First-principles data

Ti6BaO12 [No. 12] by r²SCAN+U -> VBM offset between the two spin channels 2.88 eV, opposite-spin conduction band edge above the CBM 0.18 eV
BeBaCl4 [No. 52] by r²SCAN+rVV10 shifted to the HSE06 gap -> energy at which direct absorption first reaches 1 per micrometre 7.29 eV, calculated blueshift of the absorption onset from the bandgap 0.41 eV, energy at which direct absorption first reaches 10 per micrometre 7.70 eV, direct absorption coefficient at 589 nm 0.00 per μm, photovoltaic efficiency limit of a 0.5 μm film from direct optical transitions 0.0 %
CsNa2TiCl6 [P1] by r²SCAN+U+rVV10 -> effective DOS N_v (T = 300 K) 5.9e+20 cm⁻³, ΔE to next VB (same spin) 1.54 eV, depth of the opposite-spin valence-band top below the VBM 1.61 eV
InCuCoHf [No. 216] by DFT (r2SCAN) -> formation energy from the elements -0.22 eV atom⁻¹
Ni2SrK3F9 [No. 164] by r²SCAN+U shifted to the HSE06 gap -> zero-frequency electronic refractive index 1.46, high-frequency dielectric constant ε_∞ 2.14, n at 589 nm 1.47, optical birefringence (λ → ∞) 0.009, Δn at 589 nm 0.010, Abbe coefficient 80
RhNi2Ag3O6 [No. 12] by r²SCAN+U -> g(E_F) 0.37 per eV per atom
TiRh2Pd [P4/mmm] by DFT (r2SCAN) -> interband ε_2 at 3 eV 27, interband ε_2 at 5 eV 6.3
gadolinium pyrogermanate [No. 1] by DFT (r2SCAN) -> K/μ 2.91, longitudinal speed of sound 5.26 km s⁻¹, shear-wave speed c_s 2.55 km s⁻¹, v_m 2.87 km s⁻¹, Debye temperature 363 K, minimum lattice contribution to the thermal conductivity 1.0 W/(m·K)
Ti6Ir2In [C2/m] by DFT (r2SCAN) -> interband ε_2 at 0.5 eV 62, interband ε_2 at 0.75 eV 49, interband ε_2 at 1 eV 45, interband ε_2 at 1.25 eV 37, interband ε_2 at 1.5 eV 32, interband ε_2 at 2 eV 25
LaRhPtAs2 [P4/nmm] by DFT (r2SCAN) -> La 5d contribution to N(E_F) in states per eV per La atom 0.27, La 4f contribution to N(E_F) in states per eV per La atom 0.056, Pt 5d contribution to N(E_F) in states per eV per Pt atom 0.15, Rh 4d contribution to N(E_F) in states per eV per Rh atom 0.45, As 4s contribution to N(E_F) in states per eV per As atom 0.030, As 4p contribution to N(E_F) in states per eV per As atom 0.21
CsSb2O8P [No. 12] by DFT (r2SCAN) -> m_h* along b 3.5 mₑ, effective hole mass along a direction 2° from the a axis 21 mₑ
InPtPdSr [No. 160] by DFT (r2SCAN) -> formation energy from the elements -0.75 eV atom⁻¹